Computed values

Cu substituting for Si at the coincidence interface of Si-terminated NiSi2(111) with N-terminated TiN(111), one solute atom per 0.88 nm², matched at 7:12 surface cells, rotated by 10.9°, TiN strained by -2.8% and -2.8% | DFT-r2SCAN (remark: this method missed its lab check; an idealized interface, with no sites tried inside the TiN; the conductor would break within itself first; the fracture surfaces are metastable) | Rice-Wang change in cleavage work per impurity atom (negative when embrittling), impurity left on the NiSi₂ side of the cleaved interface: -0.53 eV | change in Griffith work of interfacial separation due to the solute, per unit area, solute on the NiSi₂ free surface after cleavage: -0.10 J/m²
amorphous InGaO_x (In/Ga = 2/1), O atom (bonded to 3 In and 1 Ga; 2.95 Å from the defect) at an O vacancy holding one H (charge -1; as H on metal; the missing O was bonded to 4 In; nearest metals In at 2.0 Å, In at 2.2 Å, In at 2.4 Å, In at 2.6 Å and Ga at 3.4 Å) | HSE06 on r2SCAN geometries (remark: such values missed their lab check; a learned potential made the glass; it may ionize in a larger cell; metals trap two of the electrons, and in HSE06 such forms are almost never as stable as charge +1; includes a lasting rearrangement of the glass) | C_Q(¹⁷O): 3.56 MHz
amorphous InGaO_x (In/Ga = 3/1), O atom (of a hydroxyl; neighbours Ga at 1.91 Å (which has 4 O), In at 2.23 Å (6 O); H at 0.995 Å; 1.0 Å from the defect) at interstitial H (charge -1; as a hydroxyl; nearest metals Ga at 2.3 Å, In at 2.7 Å, In at 2.8 Å, In at 2.9 Å and In at 3.1 Å) | DFT-r2SCAN (remark: such values missed their lab check; a learned potential made the glass; metals trap two of the electrons, and in HSE06 such forms are almost never as stable as charge +1; includes a lasting rearrangement of the glass; the sign means little, as η is near 1) | C_Q(¹⁷O): -3.32 MHz | asymmetry parameter of the nuclear quadrupole interaction: 0.93
Mg3CdTe4 in P-43m, interstitial Ag, an ordered alloy, with the pure elements as reservoirs | rev-vdW-DF2 with HSE06 band edges (remark: a lower state may be missing; not checked against measurements) | formation energy (EF = Eg/2): 0.80 eV | favoured charge state with the Fermi energy at the middle of the band gap: 1 e
hafnium zirconate (HfZrO₄) in Pc, Rh(Hf), polar orthorhombic phase, Hf and Zr in alternate (001) planes, charge 0, spin 1/2, about C1 symmetry, nucleus: Hf with 7 O at 2.02 to 2.35 Å, 3.44 Å from the atom with the most spin | PBEsol on HSE06 geometries (remark: hardly checked against measurements for such a metal; the isotropic part lacks core polarization) | ¹⁷⁷Hf isotropic hyperfine parameter a_iso: 3.00 MHz | ¹⁷⁷Hf anisotropic hyperfine parameter b (A∥ = a + 2b): 0.62 MHz
cubic copper (Cu) in Fm3̄m, atomic boron adsorbed on the (100) surface, (9 1̄ 1) vicinal, unreconstructed, [011] step direction, terrace width 11.4 Å, 1 B/7.6 Å of step, B at step with 2 Cu(foot) + 2 Cu(terrace) neighbours | DFT-PBEsol (remark: converged only to about 0.04 eV) | change in work function (Φ − Φ_clean): 0.05 eV
amorphous phase of In-Ga-Zn-O with 1:3:6 cation stoichiometry, O atom (bonded to 1 Ga and 3 Zn; 3.34 Å from the defect) at an O vacancy (charge 0; the missing O was bonded to 4 Zn; nearest metals Zn at 1.6 Å, Zn at 1.8 Å, Zn at 1.8 Å, Zn at 2.9 Å and Zn at 3.1 Å) | LAK on r2SCAN geometries (remark: such values missed their lab check; a learned potential made the glass) | C_Q(¹⁷O): 2.12 MHz
amorphous Y2Si2O7, one H2 molecule, at one cell's lowest site, centred 2.57 Å from the nearest atom of the undisturbed glass, closest contact H to O 2.24 Å | PBE0-D3(BJ) on r2SCAN+rVV10 geometries (remark: not checked against measurements; a learned potential made the glass) | solution energy E_sol (gas-phase reference, negative = bound): -0.11 eV
wurtzite Al₀.₆₇Sc₀.₃₃N co-doped with 2.08% C and 2.08% O on the anion sublattice, fully relaxed, one Al₃₂Sc₁₆CN₄₆O SQS, uniform switching through the layered hexagonal (P6_3/mmc) structure | HSE06 on r2SCAN+rVV10 geometries | computed bandgap (at the transition state): 2.49 eV
the reaction Ru(chd)(CO)3* → Ru(cyclo[CH2CHCHCHCHCH])(CO)3* + H* on Al-terminated RuAl(100) precovered with 1.2 chd per nm², 1.61 nm² cell, chd: 1,3-cyclohexadiene | optB88-vdW//rev-vdW-DF2 (remark: the same calculation in rev-vdW-DF2 missed its lab check on clean surfaces' barriers; it binds differently on the clean surface) | transition-state energy relative to that on the clean surface, both referenced to the gas phase: 0.27 eV
wurtzite-phase Al₀.₆₇Sc₀.₃₃N(0001) layer between two platinum (111) contacts held at the same potential, 8 cation planes thick, ordered alloy with zigzag chains of the rarer cation, fcc Pt strained to fit the film, abrupt single-domain model, polarized from bottom to top, with one N moved from the film's outermost layer into the electrode at the top interface, one per 55 Å², neutral cell, planes counted from the interface that the polarization points away from | r2SCAN+rVV10 (remark: not checked against measurements) | local band energy relative to EF in cation plane 7, with the defect minus without: -0.81 eV | local band energy relative to EF in cation plane 8, with the defect minus without: -0.61 eV
amorphous CaMgSi2O6, one H2O molecule, at one cell's lowest site, centred 2.2 Å from the nearest atom of the undisturbed glass, closest contact H to O 1.43 Å | r2SCAN on r2SCAN+rVV10 geometries (remark: not checked against measurements; a learned potential made the glass; for the intact gas, which may also react with the glass) | solution energy E_sol (gas-phase reference, negative = bound): -0.83 eV
zircon-type ZrSiO₄, Hᵢ–Hᵢ center, charge -1, spin 1/2, about C1 symmetry, nucleus: Zr with 8 O at 2.19 to 2.33 Å and 1 H at 2.31 Å, with the most spin | DFT-HSE06 (remark: not checked against measurements; this charge is never the stable one) | ⁹¹Zr quadrupole coupling constant CQ: -48.2 MHz | nuclear quadrupole coupling asymmetry η: 0.20
hydroxylated monoclinic HfO2(-111), with 2.3 terminal OH and 2.3 bridging OH per nm², reaction O-H* + O-SiH3* → (O)2SiH2* + H2 (later ligand exchange; following O-H* + SiH3(NiPr2) → O-SiH3* + HNiPr2; the grafted Si is bonded to two O of the surface), 1.31 nm² cell | RPBE//r2SCAN+rVV10 (remark: not checked against measurements) | reaction energy to the separated products: -0.68 eV | reaction energy to the separated products, at the best site found: -0.89 eV | ΔE_rxn to the adsorbed products, prior to product desorption: -0.16 eV
orthorhombic antimony(III) selenide in Pnma, Pdᵢ | r2SCAN+rVV10 | net atomic charge of Pd from Bader analysis, defect charge state +4: 0.22 e | net atomic charge of Pd from Bader analysis, defect charge state +2: 0.10 e | net atomic charge of Pd from Bader analysis, defect charge state 0: -0.12 e | net atomic charge of Pd from Bader analysis, defect charge state -2: -0.28 e
gallium(III) nitride (GaN), Ca(Ga)–Beᵢ center, charge +1, atom: Ca with 4 N at 2.22 to 2.29 Å, part of the defect | HSE06 ΔSCF on r2SCAN geometries (remark: such values missed their lab check, which had only other elements) | Ca 2p core-level shift with respect to Ca_Ga in the -1 charge state: 1.12 eV
clean Si(111) 2×2, adatom/rest-atom reconstructed, C atom (in C2H6Al; bonded to 3 H and Al; one of 2 alike) of reacted AlMe3 (split into C2H6Al (on Si) and CH3 (on Si)), surface concentration Γ = 0.65 nm⁻² | PBEsol ΔSCF on r2SCAN+rVV10 geometries (remark: its lab check passed, but had no case like this; the real surface's full reconstruction is left out; other products may be lower) | BE(C 1s) relative to E_vac of the surface prior to adsorption (single-line experimental calibration): 287.67 eV
Rh(acac)(cod) adsorbed on Rh(111) precovered with 4.5 C2H5 per nm², 1.57 nm² cell, acac: acetylacetonate, cod: 1,5-cyclooctadiene | RPBE//rev-vdW-DF2 (remark: the same calculation in rev-vdW-DF2 missed its lab check on clean surfaces) | ΔE_ads (negative for stable adsorption): 1.33 eV
cubic elemental iron (Fe) in Im3̄m, under (123)[1̄1̄1] shear, all other stress components relaxed | DFT-r2SCAN (remark: not checked against measurements; functionals differ widely for this metal) | critical engineering shear strain at the stress peak: 18.8 %
3C-SiC in F-43m, B on C's site next to a vacancy of C, 3C polytype, charge 0, spin 1/2, about Cs symmetry, nucleus: C with 4 Si at 1.86 to 1.89 Å, 3.72 Å from the atom with the most spin, mean of 2 alike | DD-PBE0 on HSE06 geometries | isotropic ¹³C hyperfine coupling constant: 14.8 MHz | axial component b of the carbon-13 hyperfine tensor (A∥ = a + 2b): 2.78 MHz | N↑ − N↓ in the atom's Voronoi cell: 0.028 electrons
freestanding (111)-oriented monoclinic HfO₂ (P21/c) thin film with a thickness of 6 cation layers, bare, doped with 1 La for Hf and 1 interstitial H per 49 Å² cell, dopants in the middle layers | one-shot HSE06 on r2SCAN+rVV10 orbitals and geometries (remark: not checked against measurements) | solution energy relative to hexagonal La₂O₃, H₂O and monoclinic HfO₂: 1.079 eV per La
GaSb (F-43m) with Si on 6.25% of the Sb sites (1.1×10²¹ cm⁻³), periodic array of neutral dopants, at the undoped r2SCAN+rVV10 lattice, no spin-orbit coupling | TASK on r2SCAN geometries (remark: the same calculation in HSE06 missed its lab check) | rigid-band blue shift of the absorption edge of the undoped host at the same hole density: 0.732 eV | plasma effective mass of holes (undoped host, rigid bands, same carrier density): 0.334 m0 | unscreened plasma energy of the undoped host in the rigid-band approximation at the same hole concentration: 2.13 eV
reaction Ni(PF3)* → Ni* + PF3* on Ni-terminated δ-Ni2Si(100) (axes b < a < c) precovered with 15.3 Si per nm², 1.05 nm² of surface per periodic cell | r2SCAN+rVV10//rev-vdW-DF2 (remark: this method puts whole depositions too far uphill) | ΔE of reaction with adsorbates at infinite separation: 1.00 eV
reactant complex of the gas-phase abstraction Rh(MeCp)(chd) + Br → Rh(cyclo[C(CH2)CHCHCHCH])(chd) + HBr, doublet; chd: 1,3-cyclohexadiene | ωB97M-V//ωB97X-D3(BJ) (remark: not checked against measurements) | enthalpy at 298 K with respect to the infinitely separated reactants: -95.0 kJ/mol